DFT results

Task: estimate the DFT-r2SCAN result for scheelite-type CaZnF4.
Answer: pressure coefficient of the mean refractive index 2.94 10⁻³ per GPa, maximum acousto-optic figure of merit M2 for longitudinal waves 0.88 10⁻¹⁵ s³/kg and highest value of the Brillouin figure n⁷p²/(ρv) 33.3 10⁻⁹ m² s/kg

Q: What does r²SCAN+rVV10 give for RbBSe3 (#14)?
A: The pressure coefficient of the mean refractive index is 60.31 10⁻³ per GPa, the largest stress-optical coefficient is 38.97 per TPa, the maximum acousto-optic figure of merit M2 for longitudinal waves is 99.7 10⁻¹⁵ s³/kg and the highest value of the Brillouin figure n⁷p²/(ρv) is 1817.5 10⁻⁹ m² s/kg.

Task: estimate the r²SCAN+rVV10 result for NH4In2I3 (Cmm2).
Answer: pressure coefficient of the mean refractive index 111.57 10⁻³ per GPa, largest stress-optical coefficient 126.71 per TPa, maximum acousto-optic figure of merit M2 for longitudinal waves 532.8 10⁻¹⁵ s³/kg and highest value of the Brillouin figure n⁷p²/(ρv) 4545.4 10⁻⁹ m² s/kg

Task: estimate the DFT-r2SCAN result for AlO(OH) (Pmn21).
Answer: pressure coefficient of the mean refractive index -0.01 10⁻³ per GPa, largest stress-optical coefficient 1.82 per TPa, maximum acousto-optic figure of merit M2 for longitudinal waves 0.18 10⁻¹⁵ s³/kg and highest value of the Brillouin figure n⁷p²/(ρv) 14.0 10⁻⁹ m² s/kg